Calculated properties

When the tellurium–platinum neutral-atom pair in isolation (lowest-lying electronic state obtained) is calculated with scalar-relativistic r2SCAN, the highest occupied orbital energy (1.5 Å apart) is -5.36 eV, the highest occupied orbital energy (1.6 Å apart) is -5.31 eV, the highest occupied orbital energy (1.8 Å apart) is -5.38 eV, the highest occupied orbital energy (2 Å apart) is -5.57 eV and the highest occupied orbital energy (2.2 Å apart) is -5.78 eV. We ran scalar-relativistic r2SCAN on an isolated pair of neutral V and Sr atoms (lowest electronic state found) and found that its highest occupied orbital energy (1.2 Å apart) is -2.61 eV, its highest occupied orbital energy (1.3 Å apart) is -2.70 eV, its highest occupied orbital energy (1.4 Å apart) is -2.43 eV, its highest occupied orbital energy (1.5 Å apart) is -2.25 eV, its highest occupied orbital energy (1.6 Å apart) is -2.84 eV and its highest occupied orbital energy (1.8 Å apart) is -3.20 eV. When the rubidium–cadmium neutral-atom pair in isolation (lowest-lying electronic state obtained) is calculated with scalar-relativistic r2SCAN, the highest occupied orbital energy (0.3 Å apart) is -4.04 eV, the highest occupied orbital energy (0.35 Å apart) is -2.76 eV, the highest occupied orbital energy (0.4 Å apart) is -2.63 eV, the highest occupied orbital energy (0.45 Å apart) is -2.62 eV, the highest occupied orbital energy (0.5 Å apart) is -3.63 eV and the highest occupied orbital energy (0.6 Å apart) is -3.11 eV. When the yttrium–lutetium neutral-atom pair in isolation (lowest-lying electronic state obtained) is calculated with scalar-relativistic r2SCAN, the highest occupied orbital energy (2.4 Å apart) is -3.16 eV and the highest occupied orbital energy (2.6 Å apart) is -3.28 eV. When the gallium–hafnium neutral-atom pair in isolation (lowest-lying electronic state obtained) is calculated with scalar-relativistic r2SCAN, the highest occupied orbital energy (0.8 Å apart) is -3.86 eV, the highest occupied orbital energy (0.9 Å apart) is -3.85 eV, the highest occupied orbital energy (1 Å apart) is -4.26 eV, the highest occupied orbital energy (1.1 Å apart) is -4.09 eV, the highest occupied orbital energy (1.2 Å apart) is -3.73 eV and the highest occupied orbital energy (1.3 Å apart) is -4.29 eV. When an isolated pair of neutral Ni and Nb atoms (lowest electronic state found) is calculated with scalar-relativistic r2SCAN, the highest occupied orbital energy (0.25 Å apart) is -4.29 eV, the highest occupied orbital energy (0.3 Å apart) is -4.52 eV, the highest occupied orbital energy (0.35 Å apart) is -4.13 eV, the highest occupied orbital energy (0.4 Å apart) is -3.38 eV, the highest occupied orbital energy (0.45 Å apart) is -2.86 eV and the highest occupied orbital energy (0.5 Å apart) is -3.41 eV. We ran scalar-relativistic r2SCAN on the beryllium–rubidium neutral-atom pair in isolation (lowest-lying electronic state obtained) and found that its highest occupied orbital energy (0.1 Å apart) is -3.65 eV, its highest occupied orbital energy (0.125 Å apart) is -3.56 eV, its highest occupied orbital energy (0.15 Å apart) is -3.51 eV, its highest occupied orbital energy (0.2 Å apart) is -3.52 eV, its highest occupied orbital energy (0.25 Å apart) is -3.58 eV and its highest occupied orbital energy (0.3 Å apart) is -3.52 eV. We ran scalar-relativistic r2SCAN on an isolated pair of neutral Sr and Pb atoms (lowest electronic state found) and found that its highest occupied orbital energy (1.4 Å apart) is -3.57 eV, its highest occupied orbital energy (1.5 Å apart) is -3.45 eV, its highest occupied orbital energy (1.6 Å apart) is -3.34 eV, its highest occupied orbital energy (1.8 Å apart) is -3.16 eV, its highest occupied orbital energy (2 Å apart) is -2.99 eV and its highest occupied orbital energy (2.2 Å apart) is -3.42 eV. We ran scalar-relativistic r2SCAN on an isolated pair of neutral Br and Os atoms (lowest electronic state found) and found that its highest occupied orbital energy (0.8 Å apart) is -4.73 eV, its highest occupied orbital energy (0.9 Å apart) is -4.74 eV, its highest occupied orbital energy (1 Å apart) is -5.13 eV, its highest occupied orbital energy (1.1 Å apart) is -4.46 eV, its highest occupied orbital energy (1.2 Å apart) is -4.26 eV and its highest occupied orbital energy (1.3 Å apart) is -4.21 eV. We ran scalar-relativistic r2SCAN on the carbon–gallium neutral-atom pair in isolation (lowest-lying electronic state obtained) and found that its highest occupied orbital energy (0.125 Å apart) is -2.52 eV, its highest occupied orbital energy (0.15 Å apart) is -3.51 eV, its highest occupied orbital energy (0.2 Å apart) is -3.71 eV, its highest occupied orbital energy (0.25 Å apart) is -3.40 eV, its highest occupied orbital energy (0.3 Å apart) is -3.18 eV and its highest occupied orbital energy (0.35 Å apart) is -3.33 eV. When the palladium–tungsten neutral-atom pair in isolation (lowest-lying electronic state obtained) is calculated with scalar-relativistic r2SCAN, the highest occupied orbital energy (0.9 Å apart) is -4.61 eV, the highest occupied orbital energy (1 Å apart) is -4.54 eV, the highest occupied orbital energy (1.1 Å apart) is -4.37 eV, the highest occupied orbital energy (1.2 Å apart) is -4.28 eV, the highest occupied orbital energy (1.3 Å apart) is -4.02 eV and the highest occupied orbital energy (1.4 Å apart) is -3.32 eV. We ran scalar-relativistic r2SCAN on the manganese–lutetium neutral-atom pair in isolation (lowest-lying electronic state obtained) and found that its highest occupied orbital energy (2.2 Å apart) is -3.71 eV.